Relaxed structures from a DFT study of the reaction MoOCl4* → MoOCl3* + Cl* on Si-terminated tetragonal MoSi2(112) precovered with 5.6 I per nm²

They can include metastable forms and reference structures, such as a clean host or a free molecule. Learned potentials proposed many of the starting structures, and made any amorphous part.

A slab (I7Mo24Si60), relaxed in rev-vdW-DF2 with the first 48 atoms held:
91
Lattice="12.8556 0 0 -3.222 9.6417 0 0 0 27.5" pbc="T T F"
Si 3.178 3.18 6
Si 9.606 3.18 6
Si -0.039 6.394 6
Si 6.389 6.394 6
Si 3.172 9.608 6
Si 9.6 9.608 6
Si 5.609 2.397 6.673
Si 12.036 2.397 6.673
Si 2.392 5.611 6.673
Si 8.82 5.611 6.673
Si -0.825 8.825 6.673
Si 5.603 8.825 6.673
Mo 1.581 1.583 7.321
Mo 8.009 1.583 7.321
Mo 4.793 4.797 7.321
Mo 11.22 4.797 7.321
Mo 1.576 8.011 7.321
Mo 8.004 8.011 7.321
Si 3.982 0.769 7.968
Si 10.41 0.769 7.968
Si 0.765 3.983 7.968
Si 7.193 3.983 7.968
Si 3.977 7.197 7.968
Si 10.404 7.197 7.968
Si 3.196 3.199 8.641
Si 9.624 3.199 8.641
Si -0.02 6.413 8.641
Si 6.407 6.413 8.641
Si 3.191 9.627 8.641
Si 9.619 9.627 8.641
Mo 5.597 2.385 9.289
Mo 12.024 2.385 9.289
Mo 2.38 5.599 9.289
Mo 8.808 5.599 9.289
Mo -0.836 8.813 9.289
Mo 5.591 8.813 9.289
Si 1.57 1.571 9.937
Si 7.997 1.571 9.937
Si 4.781 4.785 9.937
Si 11.209 4.785 9.937
Si 1.564 7.999 9.937
Si 7.992 7.999 9.937
Si 4 0.787 10.609
Si 10.428 0.787 10.609
Si 0.784 4.001 10.609
Si 7.212 4.001 10.609
Si 3.995 7.215 10.609
Si 10.423 7.215 10.609
Mo -0.025 6.399 11.24
Mo 3.21 3.184 11.293
Mo 9.613 3.186 11.279
Mo 6.418 6.383 11.285
Mo 3.167 9.64 11.284
Mo 9.616 9.624 11.265
Si 5.569 2.417 11.84
Si 12.053 2.396 11.862
Si 8.821 5.612 11.863
Si -0.813 8.835 11.86
Si 5.6 8.845 11.851
Si 2.378 5.598 11.974
Si 4.886 4.788 12.617
Si 1.581 1.558 12.715
Si 8.088 1.55 12.655
Si 11.225 4.781 12.713
Si 1.567 7.991 12.695
Si 8.041 7.988 12.695
Mo 4.058 7.233 13.106
Mo 10.435 7.21 13.101
Mo 10.461 0.796 13.17
Mo 0.748 3.958 13.172
Mo 3.999 0.782 13.267
Mo 7.272 4.027 13.254
Si 3.083 3.384 13.85
Si -0.095 6.444 13.762
Si 9.704 3.131 13.863
Si 6.433 6.335 13.893
Si 3.146 9.339 13.937
Si 9.654 9.513 13.855
Si 6.156 1.946 14.161
Si 5.959 8.653 14.3
Si 9.22 5.481 14.447
Si -0.57 2.161 14.472
Si -0.726 8.687 14.489
Si 3.585 5.566 14.788
I 0.865 5.142 15.837
I 3.444 1.917 15.95
I 7.18 3.043 16.191
I 9.198 5.845 16.944
I 12.034 1.943 16.981
I -0.724 8.384 17.018
I 4.545 5.708 17.122
